Calculated properties

Within HSE06//r2SCAN+rVV10, In2O3(111) (bixbyite phase, hydroxylated, 3.4 μ-OH/nm²) + 0.6 adsorbed HCl/nm² (1.78 nm² cell) (remark: a rebuilt layer, which a real surface needn't reach) is found to have an energy of the highest occupied electronic state in the slab's upper half, with the vacuum level at zero of -6.77 eV and a LUMO level of the upper half of the slab relative to vacuum of -4.04 eV.
Within r2SCAN+rVV10, initially bare α-Al2O3(0001), after adsorbing 10.2 HBr per nm² (1.37 nm² cell) (remark: a rebuilt layer, which a real surface needn't reach) is found to have an energy of the highest occupied electronic state in the slab's upper half, with the vacuum level at zero of -7.38 eV and a LUMO level of the upper half of the slab relative to vacuum of -3.01 eV.
Within r2SCAN+rVV10, OH-terminated 4H-SiC(0001) (one OH per surface Si) with 12.2 OH/nm² replaced by F (0.98 nm² cell) (remark: a rebuilt layer, which a real surface needn't reach; on the hexagonally stacked one of this polytype's two terraces; the starting surface has a lower form; this method missed its lab check on level shifts) is found to have an energy of the highest occupied electronic state in the slab's upper half, with the vacuum level at zero of -8.71 eV and a LUMO level of the upper half of the slab relative to vacuum of -5.88 eV.
a rearranged form of fluorinated β-Ga2O3(010), with terminal F and bridging F, after replacing 4.4 O per nm² by 2 F each (1.37 nm² cell) was studied in r2SCAN+rVV10 (remark: a rebuilt layer, which a real surface needn't reach), where its energy of the highest occupied electronic state in the slab's upper half, with the vacuum level at zero equals -9.52 eV and its LUMO level of the upper half of the slab relative to vacuum equals -5.48 eV.